Compound & Symmetry & Case & Theory & Result \\
\hline
BaSiP2O8 & C2/m & at 1.5 GPa & DFT (r2SCAN) & longest distance from Ba to its first shell of neighbours 2.955 Å; change in volume -1.844 % \\
orthorhombic BaCu₃O₄ & Cmmm & under biaxial strain of +2% in the (010) plane & DFT (r2SCAN) & longest distance from Ba to its first shell of neighbours 2.847 Å; strain normal to the (010) plane -0.970 % \\
orthorhombic Ba₂Au₂Sn & Immm & under biaxial strain of +1.5% in the (100) plane & DFT (r2SCAN) & longest distance from Ba to its first shell of neighbours 4.198 Å; strain normal to the (100) plane -1.352 % \\
monoclinic ordered Ba₀.₅Sr₁.₅MgAs₂ & Cm & uniaxially strained by +0.75% along [001] & DFT (r2SCAN) & longest distance from Ba to its first shell of neighbours 3.458 Å; mean transverse strain -0.229 % \\
Ba2Te2SeS & P1 & -2.4% biaxial strain in the (001) plane & hybrid DFT (HSE06) & longest distance from Ba to its first shell of neighbours 3.678 Å; strain normal to the (001) plane 2.530 % \\
monoclinic Ba₂Cu₃AgO₄ & C2/m & at p = 3 GPa & hybrid DFT (HSE06) & longest distance from Ba to its first shell of neighbours 2.926 Å; change in volume -4.378 % \\